Calculated properties

Compound; Space group; Method; Result
Mn11HgO16; C2, monoclinic; PBE+U; magnetization M 0.18 μB per atom
AuCoSn2; Pmma, orthorhombic; AM05; computed electronic band gap 0.00 eV